{"compound": "CsRbMg2SbP", "space_group": "P-3m1", "method": "PET-OMat-S (machine-learned potential)", "volume per atom [Å3/atom]": 36.3}